Simulation summary

GFN1-xTB (tight binding) run on WMoS3Se in P3m1, no. 156, -2.4% [0001] uniaxial strain finished: energy relative to the unstrained cell = 3.003 meV/atom, uniaxial stress, positive in tension = -2.418 GPa
PET-OMAD-S (machine-learned potential) run on tin diselenide (SnSe2), two-dimensional crystal, both in-plane lattice constants changed by +3% finished: energy relative to the unstrained cell = 16.43 meV/atom, mean in-plane stress, positive in tension = 1.961 N/m
r2SCAN run on Al3AsSb2 in P3m1, no. 156, (11-20) plane strained biaxially by -1.5% (remark: doubtful: it includes the strain energy of another functional's geometry) finished: energy relative to the unstrained cell = -0.706 meV/atom
PBE run on Cs2Zn2Cl3Br3 in P-6m2, no. 187, (10-10) plane strained biaxially by -1.2% finished: energy relative to the unstrained cell = 1.195 meV/atom, mean in-plane stress, positive in tension = -0.415 GPa
PBEsol run on MgZnBi4O12 in Pm, +1.6% biaxial strain in the (001) plane finished: energy relative to the unstrained cell = 4.148 meV/atom, mean in-plane stress, positive in tension = 3.014 GPa
rigid-ion Morse (force field) run on GeSi2O6 in C2, no. 5, +0.8% [001] uniaxial strain finished: energy relative to the unstrained cell = 0.205 meV/atom, uniaxial stress, positive in tension = 0.607 GPa
rigid-ion Morse (force field) run on SnGeO4, two-dimensional crystal, εxx = +1.6%, other strain components zero, x ∥ shortest lattice vector finished: energy relative to the unstrained cell = 3.355 meV/atom, uniaxial stress, positive in tension = 2.388 N/m
PBEsol run on double perovskite BYNO, (111) plane strained biaxially by -1% finished: energy relative to the unstrained cell = 2.536 meV/atom, mean in-plane stress, positive in tension = -2.527 GPa
GFN1-xTB (tight binding) run on Si3GeSn2 in Imm2, +1.5% uniaxial strain along [010] finished: energy relative to the unstrained cell = 1.295 meV/atom, uniaxial stress, positive in tension = 1.052 GPa
PET-OMat-S (machine-learned potential) run on CdZn4S5 in R3m, no. 160, +1% [0001] uniaxial strain finished: energy relative to the unstrained cell = 0.687 meV/atom, uniaxial stress, positive in tension = 1.052 GPa
PBE run on lithium indium telluride (LiInTe2) in R3m, no. 160, +2% (0001) biaxial strain, out-of-plane dimension fixed (remark: doubtful: it includes the strain energy of another functional's geometry) finished: energy relative to the unstrained cell = -6.194 meV/atom
r2SCAN run on Ir4CoCu4Al7 in Cmm2, -2.25% biaxial strain in the (100) plane (remark: doubtful) finished: energy relative to the unstrained cell = 16.86 meV/atom, mean in-plane stress, positive in tension = -9.236 GPa
PBEsol run on MgCd2Zn3O6 in Cm, +3% uniaxial strain along [001], other dimensions held finished: energy relative to the unstrained cell = 5.721 meV/atom, uniaxial stress, positive in tension = 4.863 GPa
PET-OMAD-S+D3(BJ) (machine-learned potential) run on MgZnO2 in P3m1, no. 156, -1% [0001] uniaxial strain finished: energy relative to the unstrained cell = 0.303 meV/atom, uniaxial stress, positive in tension = -0.840 GPa
PBEsol run on tausonite (strontium titanate), -1% [001] uniaxial strain finished: energy relative to the unstrained cell = 1.235 meV/atom, uniaxial stress, positive in tension = -3.145 GPa
PBEsol run on RbKCu2O4 in Amm2, +1.6% biaxial strain in the (001) plane finished: energy relative to the unstrained cell = 2.633 meV/atom, mean in-plane stress, positive in tension = 1.522 GPa
LDA run on Ge3Si5 in Amm2, no. 38, -0.8% [010] uniaxial strain finished: energy relative to the unstrained cell = 0.671 meV/atom, uniaxial stress, positive in tension = -1.258 GPa
rigid-ion Morse (force field) run on tetragonal strontium stannate in I4/mcm, no. 140, (100) plane strained biaxially by +3% finished: energy relative to the unstrained cell = 21.41 meV/atom, mean in-plane stress, positive in tension = 8.156 GPa
Stillinger-Weber (force field) run on Zn2SeTe in P3m1, +2% uniaxial strain along [0001] finished: energy relative to the unstrained cell = 2.977 meV/atom, uniaxial stress, positive in tension = 1.868 GPa
PET-OMat-S (machine-learned potential) run on Gd3CSb in Pm-3m, no. 221, applied [110]–[001] shear of +4.5% finished: energy relative to the unstrained cell = 5.984 meV/atom, shear stress = 1.759 GPa
PBE+D3(BJ) run on W3MoS2Se6 in Pm, no. 6, +1.5% [010] uniaxial strain finished: energy relative to the unstrained cell = 2.480 meV/atom, uniaxial stress, positive in tension = 2.791 GPa
PBE run on Ni8GeSi7 in Pm, +1.2% uniaxial strain along [001] (remark: doubtful) finished: energy relative to the unstrained cell = 1.034 meV/atom
PBEsol run on PZT 50/50 (Pb2ZrTiO6) in Pmm2, no. 25, -1.5% [010] uniaxial strain finished: energy relative to the unstrained cell = 1.694 meV/atom, uniaxial stress, positive in tension = -2.556 GPa
PET-OMat-S (machine-learned potential) run on HfTi3Si4 in Pm, +3% uniaxial strain along [010], other dimensions held finished: energy relative to the unstrained cell = 10.35 meV/atom, uniaxial stress, positive in tension = 6.874 GPa
PET-MAD-S 1.6+D3(BJ) (machine-learned potential) run on NaBaZrBiO6 in F-43m, no. 216, (001) plane strained biaxially by -1.2% finished: energy relative to the unstrained cell = 4.902 meV/atom, mean in-plane stress, positive in tension = -4.601 GPa
PBEsol run on ScTeCl, two-dimensional crystal, both in-plane lattice constants changed by +1% finished: energy relative to the unstrained cell = 1.307 meV/atom, mean in-plane stress, positive in tension = 0.516 N/m
PBEsol run on TaNb4P5 in P-6m2, no. 187, (0001) plane strained biaxially by -2% finished: energy relative to the unstrained cell = 12.81 meV/atom, mean in-plane stress, positive in tension = -6.234 GPa
MACE-MPA-0+D3(BJ) (machine-learned potential) run on Ga2TeSe in P-3m1, -2% biaxial strain in the (0001) plane finished: energy relative to the unstrained cell = 5.758 meV/atom, mean in-plane stress, positive in tension = -1.742 GPa
PBE run on tetragonal lead titanate in P4mm, no. 99, +2% (110) biaxial strain, out-of-plane dimension fixed finished: energy relative to the unstrained cell = 5.404 meV/atom, mean in-plane stress, positive in tension = 3.141 GPa
PBEsol run on In2AlAsSb2 in P3m1, no. 156, (0001) plane strained biaxially by +2% finished: energy relative to the unstrained cell = 7.590 meV/atom, mean in-plane stress, positive in tension = 1.915 GPa
PET-OMAD-S (machine-learned potential) run on CdZn4S4Te in R3m, no. 160, +2% (0001) biaxial strain, out-of-plane dimension fixed finished: energy relative to the unstrained cell = 7.759 meV/atom, mean in-plane stress, positive in tension = 2.716 GPa
PBE run on germanium monosulfide (GeS), two-dimensional crystal, both in-plane lattice constants changed by +1.5% finished: energy relative to the unstrained cell = 2.435 meV/atom, mean in-plane stress, positive in tension = 0.628 N/m